Computed values

WC predicts that ordered In$_{0.5}$Al$_{0.5}$N (P3m1) (remark: doubtful: it includes the strain energy of another functional's geometry) has a formation energy from the elements of -0.62 eV/atom.
DFT-PBEsol predicts that V$_{3}$WTi$_{2}$C$_{6}$ (C2/m) has a formation energy from the elements of -0.60 eV/atom.
DFT-HSE06 gives Au4CuIn (F-43m) (remark: doubtful: it includes the strain energy of another functional's geometry) a formation energy from the elements of 0.08 eV/atom.
AM05 predicts that ZrNiSi$_{3}$ (Cmmm) (remark: doubtful: it includes the strain energy of another functional's geometry) has a formation energy from the elements of -0.73 eV/atom.
DFT-r2SCAN gives Nb3NiO8 (Cm) a formation energy from the elements of -2.55 eV/atom.
DFT (LDA) gives Fe3Pt2Pd5 (P4/mmm) (remark: doubtful) a formation energy from the elements of -0.05 eV/atom.
MACE-MPA-0 (machine-learned potential) predicts that Ag$_{5}$Pt$_{2}$ (I4/mmm) has a formation energy from the elements of 0.00 eV/atom.
r2SCAN+rVV10 predicts that NbPtSe$_{2}$Te$_{2}$ (P$\bar{3}$m1) has a formation energy from the elements of -0.48 eV/atom.
optPBE-vdW predicts that TaCr$_{2}$C$_{2}$ (R$\bar{3}$m) has a formation energy from the elements of -0.22 eV/atom.
DFT-r2SCAN predicts that Ag3Ge (Pmmn) has a formation energy from the elements of 0.12 eV/atom.
DFT-PBEsol predicts that InGa$_{3}$As$_{2}$Bi$_{2}$ (Pmm2) has a formation energy from the elements of -0.05 eV/atom.
DFT-HSE06 predicts that MnAu2In (Pmmm) (remark: doubtful: it includes the strain energy of another functional's geometry) has a formation energy from the elements of -0.24 eV/atom.